Computed values

Within r²SCAN+rVV10, a 5-atom Cu cluster on θ-TaN(0001), with a full layer of NH in the places of the next N (unreacted with the surface) (remark: this method missed its lab check; rests on an intact structure that is metastable against reacting with the surface; the program warned about an electronic state; the slab's magnetism may be an artefact; an idealized termination; the flat form isn't level) is found to have a ΔE(upright or heaped − flat-lying) of -0.49 eV.
Within rev-vdW-DF2, the Mg_5 cluster on α-cristobalite SiO2(101) (2.4 OSiMe3/nm², 2.4 OH/nm²) (adsorption only, no surface reaction) (remark: the same calculation in r2SCAN+rVV10 missed its lab check; may include a change of the surface itself; an atom lies within the surface; rests on an intact structure that is metastable against reacting with the surface; the flat form isn't level) is found to have a ΔE(upright or heaped − flat-lying) of -0.60 eV.
Within r²SCAN+rVV10, Re6 cluster on Rh(111) (adsorption only, no surface reaction) (remark: this method missed its lab check; the program warned about an electronic state; the slab's magnetism may be an artefact) is found to have a ΔE(upright or heaped − flat-lying) of 0.57 eV.
Within rev-vdW-DF2, the clean GaAs(110) surface with an adsorbed Pd_6 cluster (adsorption only, no surface reaction) (remark: the same calculation in r2SCAN+rVV10 missed its lab check; an atom lies within the surface; a larger cell may hold a lower, longer shape; rests on an intact structure that is metastable against reacting with the surface; the flat form isn't level) is found to have a ΔE(upright or heaped − flat-lying) of -0.54 eV.